Formula, Space group, Case, Theory, Remark, Result
quartz (silicon dioxide), #154, "point defect Se_O, total spin moment of 2 μB in the +2 charge state and 1 μB in the +1 charge state, with a metastable structure in the +2 charge state", DFT-HSE06, "the carrier changes its orbital on the way; one vibration describes it poorly; such barriers missed their lab check, and real ones can be far lower", "classical thermal barrier for hole capture from the 1D configuration-coordinate model, starting charge state +1 0.59 eV"
monoclinic HfO2, P21/c, "interstitial C, net spin 1 μB at charge +3 and 0 μB at charge +2, in a metastable form at charge +2", DFT-r2SCAN, "one charge is never the lowest (negative U); such barriers missed their lab check, and real ones can be far lower", "classical electron capture barrier at charge +3 from the configuration coordinate diagram 0.34 eV; activation barrier for capture of an electron at charge +3, Marcus model 0.21 eV"
cubic diamond (carbon), -, "point defect Ni_C, net spin moment: 3 μB for charge -1, 2 μB for charge -2", HISS, "from an extrapolated curve; such barriers missed their lab check, and real ones can be far lower", classical electron capture barrier at charge -1 from the configuration coordinate diagram 0.90 eV
HfZrO4 (HZO), #7, "point defect Pt_Hf, total spin moment of 1 μB in the -1 charge state and 0 μB in the -2 charge state, with a metastable structure in the -2 charge state", DFT-HSE06, "one vibration describes it poorly; the host also self-traps holes; such barriers missed their lab check, and real ones can be far lower", "classical thermal barrier for hole capture from the 1D configuration-coordinate model, starting charge state -2 1.19 eV; Marcus hole-capture barrier, q = -2 0.47 eV"
wurtzite GaN, P63mc, "Sn on Ga's site next to a vacancy of N, net spin 0 μB at charge +2 and 1 μB at charge +1", DFT-r2SCAN, "such barriers missed their lab check, and real ones can be far lower", "classical thermal barrier for hole capture from the 1D configuration-coordinate model, starting charge state +1 0.54 eV"
InGaZnO4 (IGZO), #10, "(H_i + F_i) complex, cation-ordered cell, M = 2 μB at charge +2, M = 1 μB at charge +1", DD-r2SCAN, "the same atoms are lower as another defect; from an extrapolated curve; such barriers missed their lab check, and real ones can be far lower", "classical electron capture barrier at charge +2 from the configuration coordinate diagram 0.96 eV; activation barrier for capture of an electron at charge +2, Marcus model 0.92 eV; classical thermal barrier for hole capture from the 1D configuration-coordinate model, starting charge state +1 0.06 eV; Marcus hole-capture barrier, q = +1 0.06 eV"
GaP (gallium(III) phosphide), -, "point defect O_P, net spin moment: 1 μB for charge 0, 0 μB for charge -1", DFT-HSE06, "one vibration describes it poorly; from an extrapolated curve; such barriers missed their lab check, and real ones can be far lower", "classical thermal barrier for hole capture from the 1D configuration-coordinate model, starting charge state -1 0.14 eV"
CuAu-type GaInAs2, -, "point defect Pt_Ga, net spin moment: 1 μB for charge 0, 0 μB for charge -1", HISS, "from an extrapolated curve; such barriers missed their lab check, and real ones can be far lower", "classical thermal barrier for hole capture from the 1D configuration-coordinate model, starting charge state -1 0.21 eV"
rutile titania, -, "point defect Ag_Ti, net spin moment: 0 μB for charge +1, 1 μB for charge 0", HISS, "the same atoms are lower as another defect; depends on the cell's size; the host also self-traps holes; such barriers missed their lab check, and real ones can be far lower", "classical thermal barrier for hole capture from the 1D configuration-coordinate model, starting charge state 0 0.00 eV; Marcus hole-capture barrier, q = 0 0.00 eV"
zinc-blende SiGe, -, "point defect Si_i, ordered compound, not a random alloy, M_tot(q = +2) = 0 μB, M_tot(q = +1) = 1 μB", HISS, "it has rearranged away from the named sites; one charge is never the lowest (negative U); one vibration describes it poorly; such barriers missed their lab check, and real ones can be far lower", "classical thermal barrier for hole capture from the 1D configuration-coordinate model, starting charge state +1 0.00 eV"
Ge (germanium), -, "point defect Ti_Ge, net spin moment: 0 μB for charge 0, 1 μB for charge -1", DFT-r2SCAN, "such barriers missed their lab check, and real ones can be far lower", "classical electron capture barrier at charge 0 from the configuration coordinate diagram 0.03 eV; activation barrier for capture of an electron at charge 0, Marcus model 0.03 eV; classical thermal barrier for hole capture from the 1D configuration-coordinate model, starting charge state -1 1.05 eV; Marcus hole-capture barrier, q = -1 1.06 eV"
Si (silicon), -, "(C_Si + Au_Si) complex, net spin moment: 0 μB for charge +1, 1 μB for charge 0", DFT-HSE06, "from an extrapolated curve; such barriers missed their lab check, and real ones can be far lower", classical electron capture barrier at charge +1 from the configuration coordinate diagram 1.42 eV
wurtzite ZnO, P63mc, "vacancy of O next to interstitial H, net spin 0 μB at charge +3 and 1 μB at charge +2, in a metastable form at charge +2", DFT-r2SCAN, "one charge is never the lowest (negative U); the pair isn't bound at some charges; such barriers missed their lab check, and real ones can be far lower", "classical thermal barrier for hole capture from the 1D configuration-coordinate model, starting charge state +2 0.01 eV"
alpha-aluminum oxide, -, "point defect Ir_Al, net spin moment: 2 μB for charge +2, 1 μB for charge +1", DD-r2SCAN, "from an extrapolated curve; such barriers missed their lab check, and real ones can be far lower", "classical thermal barrier for hole capture from the 1D configuration-coordinate model, starting charge state +1 0.20 eV"
beta-Ga2O3, C2/m, "C on O's site, on the O site with 3 Ga neighbours at a mean 1.87 Å, net spin 1 μB at charge +5 and 0 μB at charge +4", DD-r2SCAN, "it has rearranged away from the named sites; the same atoms are lower as another defect; an unsure charge correction; one vibration describes it poorly; the host also self-traps holes; such barriers missed their lab check, and real ones can be far lower", "classical thermal barrier for hole capture from the 1D configuration-coordinate model, starting charge state +4 0.01 eV; Marcus hole-capture barrier, q = +4 0.04 eV"
beta-silicon nitride, #176, "(H_i + C_Si) complex, total spin moment of 1 μB in the 0 charge state and 0 μB in the -1 charge state, with a metastable structure in the -1 charge state", DD-r2SCAN, "one charge is never the lowest (negative U); it has rearranged away from the named sites; such barriers missed their lab check, and real ones can be far lower", "classical thermal barrier for hole capture from the 1D configuration-coordinate model, starting charge state -1 1.52 eV; Marcus hole-capture barrier, q = -1 1.78 eV"
AlN (aluminum nitride), -, "point defect Va_N, net spin moment: 0 μB for charge +3, 1 μB for charge +2", DD-r2SCAN, "such barriers missed their lab check, and real ones can be far lower", "classical thermal barrier for hole capture from the 1D configuration-coordinate model, starting charge state +2 0.00 eV; Marcus hole-capture barrier, q = +2 0.00 eV"
4H-silicon carbide, #186, "point defect C_i, total spin moment of 2 μB in the 0 charge state and 1 μB in the -1 charge state, with a metastable structure in the -1 charge state", DFT-r2SCAN, "the spin is unsure; such barriers missed their lab check, and real ones can be far lower", "classical electron capture barrier at charge 0 from the configuration coordinate diagram 0.01 eV; activation barrier for capture of an electron at charge 0, Marcus model 0.01 eV"
monoclinic zirconium dioxide, #14, "point defect Re_Zr, total spin moment of 2 μB in the -1 charge state and 1 μB in the -2 charge state, with a metastable structure in the -1 charge state", HISS, "one charge is never the lowest (negative U); the spin is unsure; a lower electronic state was found; the carrier changes its orbital on the way; from an extrapolated curve; such barriers missed their lab check, and real ones can be far lower", classical electron capture barrier at charge -1 from the configuration coordinate diagram 0.27 eV
bixbyite indium(III) oxide, -, "point defect Cu_In, In site with 6 O ligands, mean bond length 2.18 Å, net spin moment 2 μB when the charge is 0 and 1 μB when it is -1, metastable geometry at charge -1", DD-r2SCAN, "from an extrapolated curve; such barriers missed their lab check, and real ones can be far lower", classical electron capture barrier at charge 0 from the configuration coordinate diagram 0.02 eV
zinc-blende GaAs, F-43m, "Pt on Ga's site, net spin 2 μB at charge +1 and 3 μB at charge 0", HISS, "the spin is unsure; from an extrapolated curve; such barriers missed their lab check, and real ones can be far lower", "classical thermal barrier for hole capture from the 1D configuration-coordinate model, starting charge state 0 0.02 eV"
hexagonal lanthana, -, "point defect Al_La, net spin moment: 1 μB for charge +1, 0 μB for charge 0", HISS, "the host also self-traps holes; from an extrapolated curve; such barriers missed their lab check, and real ones can be far lower", "classical thermal barrier for hole capture from the 1D configuration-coordinate model, starting charge state 0 0.00 eV"
cubic BAs, F-43m, "Co on B's site, net spin 2 μB at charge 0 and 3 μB at charge -1", DFT-HSE06, "from an extrapolated curve; such barriers missed their lab check, and real ones can be far lower", "classical thermal barrier for hole capture from the 1D configuration-coordinate model, starting charge state -1 0.32 eV"